First-principles data

We ran RPBE//rev-vdW-DF2 on SiH3Br* → SiH2Br* + H* on the Sc/Si-terminated ScSi(010) surface (lattice constants c < a < b) (remark: it probably has a faster way to split; no saddle was found on the path) and found that its E_a along the proposed path (from the adsorbed reactant) is 0.00 eV and its E_max(proposed path) − E(gas-phase reactant) is -0.94 eV.